Computed values

r²SCAN shifted to the HSE06 gap with spin–orbit coupling gives CaBi₄Si₃O₁₃ (P6₃) a RI at 589 nm (polarization ⊥ c) of 2.18 and a refractive index n in the crystallographic c direction at λ = 589 nm of 2.13.
r²SCAN+U shifted to the HSE06 gap predicts that the strontium iron niobium oxide Sr₃FeNb₂O₉ (P1̄) has a refractive index at 589 nm in a direction 45° from the a axis of 2.23, a refractive index at 589 nm in a direction 58° from the a axis of 2.46 and a n(589 nm) at 36° from c of 2.86.
r²SCAN shifted to the HSE06 gap with spin–orbit coupling gives Ra₂IBrF₂ (P4mm) a RI at 589 nm (polarization ⊥ c) of 1.86 and a refractive index n in the crystallographic c direction at λ = 589 nm of 1.85.
r²SCAN+rVV10 shifted to the HSE06 gap predicts that C8H14CaCl2N6O4 (P-1) has a n(589 nm) at 40° from c of 1.53, a n(589 nm) at 59° from c of 1.79 and a refractive index at 589 nm in a direction 24° from the a axis of 1.83.
r²SCAN+rVV10 shifted to the HSE06 gap predicts that C₁₃H₁₃ClN₂OS (P1̄) has a n(589 nm) at 35° from c of 1.72, a refractive index at 589 nm in a direction 48° from the b axis of 1.79 and a refractive index at 589 nm in a direction 16° from the a axis of 2.11.
r²SCAN shifted to the HSE06 gap gives CaHf(BO₃)₂ (R3̄) a RI at 589 nm (polarization ⊥ c) of 1.80 and a refractive index n in the crystallographic c direction at λ = 589 nm of 1.73.
r²SCAN shifted to the HSE06 gap gives RbBrF2 (P63/mmc) a RI at 589 nm (polarization ⊥ c) of 1.41 and a refractive index n in the crystallographic c direction at λ = 589 nm of 1.74.
r²SCAN+U shifted to the HSE06 gap gives the barium cobalt titanium oxide Ba₄CoTi₂O₁₀ (Cmce) an a-axis refractive index at 589 nm of 2.14, a real part of the refractive index for E ∥ b at 589 nm of 2.22 and a refractive index n in the crystallographic c direction at λ = 589 nm of 2.23.
r²SCAN shifted to the HSE06 gap gives Sb₄O₇ (P1̄) a refractive index at 589 nm in a direction 26° from the b axis of 2.18, a refractive index at 589 nm in a direction 46° from the a axis of 2.26 and a n(589 nm) at 33° from c of 2.28.
r²SCAN shifted to the HSE06 gap with spin–orbit coupling predicts that the magnesium scandium neptunium oxide MgScNpO₆ (P3̄1c) has a RI at 589 nm (polarization ⊥ c) of 2.36 and a refractive index n in the crystallographic c direction at λ = 589 nm of 2.24.
r²SCAN+rVV10 shifted to the HSE06 gap predicts that C₁₃H₁₀O₅ (P1̄) has a refractive index at 589 nm in a direction 38° from the b axis of 1.59, a n(589 nm) at 34° from c of 1.81 and a refractive index at 589 nm in a direction 44° from the a axis of 1.96.
r²SCAN shifted to the HSE06 gap gives the potassium platinum oxide K₃PtO₂ (Pnnm) an a-axis refractive index at 589 nm of 2.05, a real part of the refractive index for E ∥ b at 589 nm of 1.98 and a refractive index n in the crystallographic c direction at λ = 589 nm of 1.95.
r²SCAN+U shifted to the HSE06 gap predicts that the sodium hafnium vanadium fluoride NaHf₂VF₁₁ (C2/m) has a refractive index n in the crystallographic c direction at λ = 589 nm of 1.48, a real part of the refractive index for E ∥ b at 589 nm of 1.50 and a refractive index along a* (λ = 589 nm) of 1.53.
r²SCAN shifted to the HSE06 gap gives the bismuth zinc tantalum oxide Bi₃Zn₂Ta₃O₁₄ (R3̄m) a RI at 589 nm (polarization ⊥ c) of 2.42 and a refractive index n in the crystallographic c direction at λ = 589 nm of 2.51.
r²SCAN+rVV10 shifted to the HSE06 gap predicts that the yttrium silver tin telluride YAgSnTe₃ (Cmcm) has an a-axis refractive index at 589 nm of 5.74, a real part of the refractive index for E ∥ b at 589 nm of 5.00 and a refractive index n in the crystallographic c direction at λ = 589 nm of 4.94.
r²SCAN+U+rVV10 shifted to the HSE06 gap gives CsCdVCl6 (C2) a n(589 nm) at 18° from c of 1.71, a refractive index at 589 nm in a direction 18° from the a axis of 1.73 and a real part of the refractive index for E ∥ b at 589 nm of 1.74.
r²SCAN shifted to the HSE06 gap gives CmPO₄ (P2₁/c) a real part of the refractive index for E ∥ b at 589 nm of 1.79, an index of refraction at 589 nm for light polarized perpendicular to the ab-plane of 1.80 and an a-axis refractive index at 589 nm of 1.83.
r²SCAN+rVV10 shifted to the HSE06 gap gives Hg3SiO2F6 (P-3m1) a RI at 589 nm (polarization ⊥ c) of 1.80 and a refractive index n in the crystallographic c direction at λ = 589 nm of 1.63.
r²SCAN shifted to the HSE06 gap gives stillwellite-type PrSiBO₅ (P3₁) a RI at 589 nm (polarization ⊥ c) of 1.76 and a refractive index n in the crystallographic c direction at λ = 589 nm of 1.79.
r²SCAN+rVV10 shifted to the HSE06 gap gives C18H17BrOTi (P-1) a n(589 nm) at 39° from c of 1.83, a refractive index at 589 nm in a direction 36° from the a axis of 1.92 and a refractive index at 589 nm in a direction 41° from the b axis of 2.05.
r²SCAN+rVV10 shifted to the HSE06 gap gives the sodium calcium plutonium bromide NaCaPuBr₆ (P3̄1c) a RI at 589 nm (polarization ⊥ c) of 1.76 and a refractive index n in the crystallographic c direction at λ = 589 nm of 1.73.
r²SCAN+rVV10 shifted to the HSE06 gap predicts that C10H14B2CdCl4N2O4 (P-1) has a refractive index at 589 nm in a direction 26° from the a axis of 1.62, a n(589 nm) at 30° from c of 1.87 and a refractive index at 589 nm in a direction 26° from the b axis of 1.89.
r²SCAN shifted to the HSE06 gap gives Li₄RuSbO₆ (C2) an index of refraction at 589 nm for light polarized perpendicular to the ab-plane of 1.94, an a-axis refractive index at 589 nm of 2.41 and a real part of the refractive index for E ∥ b at 589 nm of 2.48.
r²SCAN+rVV10 shifted to the HSE06 gap gives C8H16Cl2N2OPtS (P-1) a refractive index at 589 nm in a direction 23° from the a axis of 1.66, a refractive index at 589 nm in a direction 49° from the b axis of 1.82 and a n(589 nm) at 42° from c of 1.88.
r²SCAN+rVV10 shifted to the HSE06 gap predicts that TlOH (P2₁) has a refractive index approximately perpendicular to (001) at a wavelength of 589 nm of 2.46, a refractive index at 589 nm in a direction 3° from the a axis of 2.62 and a real part of the refractive index for E ∥ b at 589 nm of 2.69.
r²SCAN+rVV10 shifted to the HSE06 gap predicts that C₂₄H₁₀F₁₀Hg (P1̄) has a refractive index at 589 nm in a direction 33° from the b axis of 1.52, a refractive index at 589 nm in a direction 28° from the a axis of 1.92 and a n(589 nm) at 32° from c of 2.09.
r²SCAN shifted to the HSE06 gap predicts that Pb₂BrF₃ (C2/m) has a refractive index approximately perpendicular to (001) at a wavelength of 589 nm of 2.00, a real part of the refractive index for E ∥ b at 589 nm of 2.06 and a refractive index at 589 nm in a direction 8° from the a axis of 2.09.
r²SCAN+rVV10 shifted to the HSE06 gap gives the rubidium yttrium titanium selenide Rb₂Y₂TiSe₆ (C2/m) an index of refraction at 589 nm for light polarized perpendicular to the ab-plane of 2.56, an a-axis refractive index at 589 nm of 3.50 and a real part of the refractive index for E ∥ b at 589 nm of 3.52.
r²SCAN+U shifted to the HSE06 gap gives the yttrium magnesium cobalt oxide Y₂MgCoO₆ (R3̄) a RI at 589 nm (polarization ⊥ c) of 2.43 and a refractive index n in the crystallographic c direction at λ = 589 nm of 2.42.
r²SCAN+rVV10 shifted to the HSE06 gap gives C₁₂H₁₈O₄ (P1̄) a refractive index at 589 nm in a direction 36° from the a axis of 1.58, a refractive index at 589 nm in a direction 45° from the b axis of 1.60 and a refractive index at 589 nm in a direction 48° from the b axis of 1.63.
r²SCAN+rVV10 shifted to the HSE06 gap predicts that the calcium cadmium bromide CaCd₂Br₆ (C2/m) has a n(589 nm) at 34° from c of 1.94, a refractive index at 589 nm in a direction 45° from the a axis of 1.97 and a real part of the refractive index for E ∥ b at 589 nm of 1.98.
r²SCAN+rVV10 shifted to the HSE06 gap gives Mg2Cd2O3(OH)2 (P-3m1) a RI at 589 nm (polarization ⊥ c) of 1.95 and a refractive index n in the crystallographic c direction at λ = 589 nm of 1.96.